Computed values

compound  symmetry  functional  result  measured
Co8Pt16BP3  P4/mmm  DFT-r2SCAN  mass density 15.61 g/cc; energy above the convex hull of competing phases 37 meV per atom; E$_{coh}$ 5.42 eV per atom; DOS at E$_F$ 0.44 per eV per atom  -
Zr$_3$N$_4$  Pnma, orthorhombic  DFT-r2SCAN  mass density 6.62 g/cc; energy above the convex hull of competing phases 70 meV per atom; E$_{coh}$ 6.91 eV per atom  Zr3N4 (cubic (c-Zr3N4), I-43d): density 7.15 g/cm³
Y2O2(CO3)  C2/c  r2SCAN+D4  mass density 4.65 g/cc; energy above the convex hull of competing phases -68 meV per atom  -
K4Pd3S2  P-3m1  DFT-r2SCAN  mass density 4.01 g/cc; energy above the convex hull of competing phases 150 meV per atom; E$_{coh}$ 3.09 eV per atom  -
Zn2RuCl6  C2/m  r2SCAN+rVV10  mass density 3.99 g/cc; energy above the convex hull of competing phases 30 meV per atom; E$_{coh}$ 3.13 eV per atom  -
Ti$_4$NiBi$_2$  I4/mcm, tetragonal  DFT-r2SCAN  mass density 8.16 g/cc; energy above the convex hull of competing phases -45 meV per atom; E$_{coh}$ 4.33 eV per atom; DOS at E$_F$ 0.41 per eV per atom  -
delafossite CuInO$_2$  R$\bar{3}$m, rhombohedral  DFT-r2SCAN  mass density 6.39 g/cc; energy above the convex hull of competing phases 21 meV per atom; E$_{coh}$ 4.31 eV per atom  -
ThCuAsO  P4/nmm, tetragonal  DFT-r2SCAN  mass density 9.66 g/cc; energy above the convex hull of competing phases -61 meV per atom; E$_{coh}$ 6.00 eV per atom; DOS at E$_F$ 0.03 per eV per atom  -
YAlSi  Cmcm  DFT-r2SCAN  mass density 4.07 g/cc; energy above the convex hull of competing phases -10 meV per atom; E$_{coh}$ 4.79 eV per atom; DOS at E$_F$ 0.28 per eV per atom  -
CaSc$_7$In$_8$Te$_{16}$  P$\bar{1}$, triclinic  r2SCAN+rVV10  mass density 5.69 g/cc; energy above the convex hull of competing phases 28 meV per atom; E$_{coh}$ 3.91 eV per atom; DOS at E$_F$ 0.06 per eV per atom  -
ordered Zr$_{0.5}$Ti$_{0.5}$Ni$_3$  P6$_3$/mmc, hexagonal  DFT-r2SCAN  mass density 8.43 g/cc; energy above the convex hull of competing phases 29 meV per atom; E$_{coh}$ 5.21 eV per atom; DOS at E$_F$ 0.20 per eV per atom  -
GaAlSe$_3$  Cm, monoclinic  DFT-r2SCAN  mass density 4.37 g/cc; energy above the convex hull of competing phases 8 meV per atom; E$_{coh}$ 3.65 eV per atom  -
MgNiAl$_6$V$_8$O$_{32}$  P1, triclinic  r2SCAN+rVV10  mass density 3.41 g/cc; energy above the convex hull of competing phases 129 meV per atom; E$_{coh}$ 5.94 eV per atom  -
Cs$_4$Ta$_7$Se$_{14}$  P6$_3$/m, hexagonal  DFT-r2SCAN  mass density 6.77 g/cc; energy above the convex hull of competing phases 93 meV per atom; E$_{coh}$ 4.82 eV per atom  -
ScPtAs  F$\bar{4}$3m, cubic  DFT-r2SCAN  mass density 9.08 g/cc; energy above the convex hull of competing phases 16 meV per atom; E$_{coh}$ 5.45 eV per atom; DOS at E$_F$ 0.00 per eV per atom  -
Ca$_7$Ti$_8$TcO$_{24}$  Pm, monoclinic  DFT-r2SCAN  mass density 4.26 g/cc; energy above the convex hull of competing phases 61 meV per atom; E$_{coh}$ 6.43 eV per atom  -